V-Pd compound V$_5$Pd (C2/m)
functional: r2SCAN+D3(BJ)
remark: doubtful: it includes the strain energy of another functional's geometry
ΔH$_f$: -0.1 eV per atom

As1 B2 Ge2 P1 Si2 (P$\bar{4}$)
functional: MS2
remark: doubtful: it includes the strain energy of another functional's geometry
ΔH$_f$: 0.0 eV per atom

Sr$_2$InGa$_3$S$_8$ (strontium indium gallium sulfide) (P222)
functional: PET-MAD-S 1.6 (machine-learned potential)
ΔH$_f$: -1.3 eV per atom

TaWSi (tantalum tungsten silicide) (Ima2)
functional: PET-MAD-S 1.6 (machine-learned potential)
ΔH$_f$: -0.4 eV per atom

Tl$_2$MnSnBr$_6$ (thallium manganese tin bromide) (R$\bar{3}$)
functional: HSE
ΔH$_f$: -1.0 eV per atom

RuPt (P4/mmm)
functional: HSE
remark: doubtful: it includes the strain energy of another functional's geometry
ΔH$_f$: 0.1 eV per atom

CsPdTe (C2/m)
functional: GGA-PBEsol
ΔH$_f$: -0.7 eV per atom

Ca-Pb compound CaPb (P4/mmm)
functional: LDA
remark: doubtful: it includes the strain energy of another functional's geometry
ΔH$_f$: -0.6 eV per atom
experimental value: formation enthalpy -119.7 kJ/mol